1. PdAu5Bi4 (I4): r2SCAN unscreened plasma energy of free electrons 5.16 eV, least unscreened plasma energy over polarisations 4.64 eV, lowest plasmon 10.21 eV, plasmonic quality −ε1/ε2 at 633 nm 0.72, sunlight absorbed by an opaque piece 26 %, daylight through a 10 nm film 21 %
2. orthorhombic Zr-Ti compound Zr3Ti (Pmmn, #59): r2SCAN unscreened plasma energy of free electrons 3.32 eV, least unscreened plasma energy over polarisations 3.21 eV, lowest plasmon 9.48 eV, plasmonic quality −ε1/ε2 at 633 nm 0.05, sunlight absorbed by an opaque piece 37 %, daylight through a 10 nm film 15 %
3. Hf2Rh5Al (Pbam): r2SCAN unscreened plasma energy of free electrons 3.21 eV, least unscreened plasma energy over polarisations 2.51 eV, lowest plasmon 14.54 eV, sunlight absorbed by an opaque piece 47 %, daylight through a 10 nm film 18 %, width of hyperbolic range 0.00 eV
4. orthorhombic La-Y-Al compound La2YAl2 (Immm, #71): r2SCAN unscreened plasma energy of free electrons 3.21 eV, least unscreened plasma energy over polarisations 2.90 eV, lowest plasmon 12.46 eV, plasmonic quality −ε1/ε2 at 633 nm 0.13, sunlight absorbed by an opaque piece 41 %, daylight through a 10 nm film 24 %
5. La3Pd2Ag9 (Immm): r2SCAN unscreened plasma energy of free electrons 3.49 eV, least unscreened plasma energy over polarisations 2.52 eV, lowest plasmon 9.12 eV, plasmonic quality −ε1/ε2 at 633 nm 0.50, sunlight absorbed by an opaque piece 38 %, daylight through a 10 nm film 39 %
6. Tm4Ni13C4 (Cmmm): r2SCAN unscreened plasma energy of free electrons 2.17 eV, least unscreened plasma energy over polarisations 1.92 eV, lowest plasmon 11.89 eV, plasmonic quality −ε1/ε2 at 633 nm 0.04, sunlight absorbed by an opaque piece 44 %, daylight through a 10 nm film 27 %
7. LaNi5Sn2 (Immm): r2SCAN unscreened plasma energy of free electrons 3.44 eV, least unscreened plasma energy over polarisations 2.97 eV, lowest plasmon 13.88 eV, plasmonic quality −ε1/ε2 at 633 nm 0.35, sunlight absorbed by an opaque piece 39 %, daylight through a 10 nm film 35 %
8. hexagonal Sc-Co-Al compound Sc6CoAl2 (P-62m, #189): r2SCAN unscreened plasma energy of free electrons 2.56 eV, least unscreened plasma energy over polarisations 1.60 eV, lowest plasmon 13.76 eV, plasmonic quality −ε1/ε2 at 633 nm 0.02, sunlight absorbed by an opaque piece 47 %, daylight through a 10 nm film 33 %
9. cubic Y-Mg-Pt-Ag compound YMgPtAg (F-43m, #216): r2SCAN unscreened plasma energy of free electrons 6.09 eV, lowest plasmon 12.14 eV, plasmonic quality −ε1/ε2 at 633 nm 1.3, sunlight absorbed by an opaque piece 31 %, daylight through a 10 nm film 55 %, mean interband ε2 from 800 to 2500 nm 27
10. Ag3Au5 (Pmm2): r2SCAN unscreened plasma energy of free electrons 7.92 eV, least unscreened plasma energy over polarisations 7.64 eV, plasmonic quality −ε1/ε2 at 633 nm 5.7, sunlight absorbed by an opaque piece 18 %, daylight through a 10 nm film 63 %, width of hyperbolic range 0.00 eV
11. tetragonal KRh2SbAs (I4mm, #107): r2SCAN unscreened plasma energy of free electrons 3.20 eV, least unscreened plasma energy over polarisations 1.39 eV, lowest plasmon 12.20 eV, sunlight absorbed by an opaque piece 58 %, daylight through a 10 nm film 27 %, width of hyperbolic range 0.00 eV
12. Ni9Zn2Ga (P4/mmm): r2SCAN unscreened plasma energy of free electrons 4.64 eV, least unscreened plasma energy over polarisations 4.38 eV, plasmonic quality −ε1/ε2 at 633 nm 0.54, sunlight absorbed by an opaque piece 31 %, daylight through a 10 nm film 23 %, width of hyperbolic range 0.00 eV
13. orthorhombic Mg-Hf-Zr compound Mg2Hf3Zr2 (Cmmm, #65): r2SCAN unscreened plasma energy of free electrons 3.55 eV, least unscreened plasma energy over polarisations 2.67 eV, lowest plasmon 14.48 eV, plasmonic quality −ε1/ε2 at 633 nm 0.40, sunlight absorbed by an opaque piece 35 %, daylight through a 10 nm film 23 %
14. tetragonal Y-Au-Zn-In compound Y2Au4ZnIn (P4/mmm, #123): r2SCAN unscreened plasma energy of free electrons 6.16 eV, least unscreened plasma energy over polarisations 6.08 eV, lowest plasmon 12.27 eV, plasmonic quality −ε1/ε2 at 633 nm 1.5, sunlight absorbed by an opaque piece 26 %, daylight through a 10 nm film 41 %
15. cubic titanium niobium nitride Ti3NbN (Pm-3m, #221): r2SCAN unscreened plasma energy of free electrons 4.43 eV, lowest plasmon 11.82 eV, sunlight absorbed by an opaque piece 40 %, daylight through a 10 nm film 19 %, mean interband ε2 from 800 to 2500 nm 40
16. tetragonal Pt-Ag-Sn compound Pt12AgSn3 (P4/mmm, #123): r2SCAN unscreened plasma energy of free electrons 3.19 eV, least unscreened plasma energy over polarisations 2.00 eV, lowest plasmon 22.90 eV, plasmonic quality −ε1/ε2 at 633 nm 0.16, sunlight absorbed by an opaque piece 38 %, daylight through a 10 nm film 15 %